Computed values

## Ga1 Mg1 Zn1 (P-6m2)
PET-OMat-S (machine-learned potential) results
formation enthalpy: -0.11 eV/atom

## MoPt2-type WPt₂, point defect Cd_W, 1/9 substitution
r²SCAN results
lattice parameter along the a axis: 2.782 Å
b lattice parameter: 3.952 Å
c: 8.360 Å
average distance from the impurity site to the 12 nearest atoms: 2.829 Å
relative variation of the volume per atom: 1.020 %

## Ag1 Pd2 Sn4 (R-3m)
HSE06 results
density of electronic states g(E) within roughly 0.4 eV on either side of the Fermi level: 0.327 states/eV per atom

## Hf3PdNiSi3 (Amm2), neutral Pd-on-Hf antisite (next to 6 Hf, 4 Pd and 5 Si), 48-atom cell, from the pure elements
MACE-MPA-0 (machine-learned potential) results
formation energy E_f: 1.16 eV

## Cl6 Cs2 Cu1 Mn1 (100) surface (I4/mmm), 10.8-Å-thick slab
HSE06 results
IP: 5.86 eV

## C2 N3 Nb4 W1 (P3m1), point defect F_C (site 1 of 2), 1/8 substitution
r²SCAN results
lattice parameter along the a axis: 2.966 Å
c: 14.44 Å
average distance from the impurity site to the 6 nearest atoms: 2.320 Å
relative variation of the volume per atom: 0.268 %

## ZrCuGa (F-43m), Ti substituting for Zr, 1 in 8
r²SCAN+SOC results
density of electronic states g(E) within roughly 0.4 eV on either side of the Fermi level: 0.204 states/eV per atom

## RbNpCuS3 (Cmcm)
PBEsol results
density of electronic states g(E) within roughly 0.4 eV on either side of the Fermi level: 1.000 states/eV per atom
spin polarization near the Fermi level: 99.99 %
maximum local spin moment: 2.925 μB

## La2HfRh4Ge3 (P-4m2), neutral Ge vacancy (4-fold site), 30-atom cell, from the pure elements
PBEsol results
formation energy E_f: 3.13 eV

## O11 Sr1 Ta4 (P6₃22), point defect Cr_Ta (site 1 of 2), 1/8 substitution
HSE06 results
calculated max. energy gap near E_F: 2.291 eV
calculated ε(lowest unoccupied) − ε(highest occupied): 2.291 eV
net spin magnetisation per cell: 1 μB
maximum local spin moment: 1.056 μB

## Al6 Ta1 V1 (P4/mmm), point defect Ti_Ta, 1/4 substitution
PET-OMAD-S (machine-learned potential) results
substitution energy: -0.45 eV

## stannite Cu₂HgSiTe₄, point defect Cl_Te, 1/16 substitution
r²SCAN results
substitution energy: 0.28 eV

## Au2 Cu16 Pt3 Zn3 (P1), two dopants in close proximity
r²SCAN+SOC results
density of electronic states g(E) within roughly 0.4 eV on either side of the Fermi level: 0.337 states/eV per atom

## Ru4Ir4Ni (I4/mmm), (110) surface, 11.3 Å film
HSE12s results
density of electronic states g(E) within roughly 0.2 eV on either side of the Fermi level: 0.820 states/eV per atom

## ordered AlAs₀.₇₅Sb₀.₂₅ (I-42m), point defect S_As (site 1 of 2), 1/15 substitution
PBEsol results
substitution energy: 0.18 eV

## HgSn3SbAs (P21/m), (001) surface, 8.9 Å film
r²SCAN+SOC results
remark: doubtful: it includes the strain energy of another functional's geometry
surface energy σ: 0.36 J m⁻²

## InGa4AlSb6 (P2), neutral In interstitial, 24-atom cell
r²SCAN results
max. displacement of host atoms: 2.955 Å

## Sr2TiRuO6 (Fm-3m), K substituting for Sr, 1 in 8
r²SCAN results
lattice parameter along the a axis: 7.824 Å
average distance from the impurity site to the 12 nearest atoms: 2.814 Å
relative variation of the volume per atom: -0.265 %

## CoFe (P-6m2)
WC results
calculated energy gap: 0.00 eV
experiment: CoFe (phase not stated): band gap 0 eV (metallic, no gap)

## CsCl-type CoSi (Pm-3m), Cd substituting for Co, 1 in 16
BEEF-vdW results
density of electronic states g(E) within roughly 0.4 eV on either side of the Fermi level: 0.663 states/eV per atom
spin polarization near the Fermi level: -34.96 %
net spin magnetisation per cell: 6.737 μB
maximum local spin moment: 0.641 μB

## Ga1 Sb1 Ta6 (Pm-3), neutral point defect Va_Ta, pure-element reservoirs, 32-atom supercell
PET-OMAD-S (machine-learned potential) results
formation energy E_f: 2.29 eV

## Al1 Ni3 (P6₃/mmc), neutral point defect Va_Al, 24-atom simulation cell, Ni-rich chemical potentials
TM results
remark: doubtful: it includes the strain energy of another functional's geometry
formation energy E_f: 2.39 eV

## Hf2 Mo1 Pd1 (110) surface (Fm-3m), 6.9-Å-thick slab
PBEsol results
surface energy σ: 2.29 J m⁻²

## Ag4 Cu1 In1 (P4/mmm)
PBEsol results
density of electronic states g(E) within roughly 0.4 eV on either side of the Fermi level: 0.295 states/eV per atom